{"formula": "Ba1 Pd6 Si4", "sg": "#187", "xc": "optB88-vdW", "mean density of states in a window of roughly ±0.4 eV centred on EF [states/eV per atom]": 0.410}
{"formula": "Au5In", "sg": "P4/mmm", "case": "Hg substituting for In, 1 in 4", "xc": "HSE", "mean density of states in a window of roughly ±0.4 eV centred on EF [states/eV per atom]": 0.268}
{"formula": "Ag1 Zn2 Zr1", "sg": "#225", "case": "Al atom occupying a Zn lattice site (Al_Zn), 1 out of 16", "xc": "BLYP", "mean density of states in a window of roughly ±0.4 eV centred on EF [states/eV per atom]": 0.452}
{"formula": "Ag5 Eu1", "sg": "#191", "xc": "PBEsol+SOC", "mean density of states in a window of roughly ±0.4 eV centred on EF [states/eV per atom]": 1.256, "largest atomic spin magnetic moment [μ_B]": 6.553, "maximum absolute m_orb over all atomic sites [μ_B]": 0.358}